DFT results

* Co_4/α-cristobalite SiO<sub>2</sub>(101) with 4.9 single Si–OH groups per nm², lowest form found, unreacted with the surface: r2SCAN+rVV10 (remark: this method missed its lab check; rests on an intact structure that is metastable against reacting with the surface; the reference is hcp Co, though this method puts fcc lower) E<sub>form</sub> per atom (vs. bulk metal) 2.65 eV